Computed values

NiBi4 (P4/nbm), (100) surface, 13.0 Å film / DFT (r2SCAN) (remark: doubtful) / density of states N(E) averaged over approximately EF ± 0.2 eV 0.527 states/eV per atom
NiTi3 (Cmcm), (001)-oriented surface, 6.1 Å thin film / DFT-PBEsol / density of states N(E) averaged over approximately EF ± 0.2 eV 1.637 states/eV per atom
NbCo2B2 (Cmc21), (010) surface, 9.5 Å film / DFT-PBEsol / density of states N(E) averaged over approximately EF ± 0.2 eV 0.750 states/eV per atom
RuNb2 (I4/mmm) / OFR2 / density of states N(E) averaged over approximately EF ± 0.2 eV 0.931 states/eV per atom / average Fermi velocity 3.956 10⁵ m/s
PtAu2 (P-3m1), (0001) surface, 14.1 Å film / TM / density of states N(E) averaged over approximately EF ± 0.2 eV 0.437 states/eV per atom
Pt3FeV2 (Cmmm) / r²SCAN+rVV10 (remark: not the ground state) / density of states N(E) averaged over approximately EF ± 0.2 eV 0.850 states/eV per atom / spin polarization around the Fermi energy 23.96 % / maximum spin magnetic moment on a single atom 3.116 μB
PdV4 (Fmmm), (100)-oriented surface, 7.7 Å thin film / DFT-PBEsol / density of states N(E) averaged over approximately EF ± 0.2 eV 1.302 states/eV per atom
RhTaP (Pnma), (010)-oriented surface, 7.5 Å thin film / TASK / density of states N(E) averaged over approximately EF ± 0.2 eV 0.524 states/eV per atom
MnMoV2, (110) film, thickness t ≈ 8 Å / DFT-PBEsol / density of states N(E) averaged over approximately EF ± 0.2 eV 1.070 states/eV per atom
CuAuPt4 (P4/mmm) / AM05 / density of states N(E) averaged over approximately EF ± 0.2 eV 1.263 states/eV per atom
CrTaGe, (10-10) film, thickness: approx. 12 Å, indexing: ordered cell, substitution: Zr for outermost Ta / HISS / density of states N(E) averaged over approximately EF ± 0.2 eV 0.283 states/eV per atom / spin polarization around the Fermi energy -55.44 % / maximum spin magnetic moment on a single atom 3.047 μB
AlPdMg2 (P63/mmc), (0001)-oriented surface, 12.9 Å thin film / BLYP (remark: doubtful) / density of states N(E) averaged over approximately EF ± 0.2 eV 0.353 states/eV per atom
Mo2WO6 (P42/mnm), (001)-oriented surface, 12.1 Å thin film / hybrid DFT (HSE06) / density of states N(E) averaged over approximately EF ± 0.2 eV 0.261 states/eV per atom
Au, (10-11)-oriented surface, 12.1 Å thin film / DFT (r2SCAN) / density of states N(E) averaged over approximately EF ± 0.2 eV 0.289 states/eV per atom
GaCu2Y3Mg3 (P-62m), (10-10)-oriented surface, 12.9 Å thin film / DFT-PBEsol / density of states N(E) averaged over approximately EF ± 0.2 eV 0.761 states/eV per atom
MgZrPdAg (F-43m) / hybrid DFT (HSE06) / density of states N(E) averaged over approximately EF ± 0.2 eV 0.655 states/eV per atom / average Fermi velocity 4.831 10⁵ m/s